Calculated properties

Compound & Space group & System & Method & Remark & Result \\
\hline
WSTe & - & two-dimensional crystal, two monolayers stacked with a 180° twist, sulfur above tungsten & r2SCAN+rVV10 & doubtful & ionization energy 3.19 eV \\
tetragonal Hf2GeSiO8 & I-4 & - & rSCAN & - & calculated band gap 5.22 eV \\
Ga2SeS & - & sheet, two layers, turned 180°, S over a hollow & HSEsol & - & calculated smallest direct gap 2.531 eV \\
MgCdO2 & P-4m2 & - & WC & - & mean electron effective mass 0.20 m_e \\
PtPdTe4 & P2/m & - & rVV10 & - & density of states within about 0.4 eV of the Fermi level 0.437 states/eV per atom \\
WSSe & - & sheet, two layers, turned 180°, Se over S & vdW-DF & - & binding energy of the two layers 0.250 J/m² \\
trigonal CdHgZn2S2Se2 & P3m1 & periodic 1/1 multilayer & PET-OMAD-S (machine-learned potential) & - & elastic constant C44 17.73 GPa; Poisson's ratio (Hill average) 0.347; longitudinal speed of sound in a polycrystal 3.876 km/s; transverse speed of sound in a polycrystal 1.878 km/s; elastic Debye temperature 219.0 K \\
tetragonal Zn4S2TeSe & I-42m & - & DFT-PBEsol & - & mean electron effective mass 0.13 m_e \\